MgZn3S2SeTe (Pm) by HISS (remark: doubtful: it includes the strain energy of another functional's geometry) -> energy of mixing from Zn4S2SeTe and Mg4S2SeTe in the Pm structure 39.65 meV/atom
InBPSb (R3m) by MACE-MPA-0+D3(BJ) (machine-learned potential) -> volume 22 Å³/atom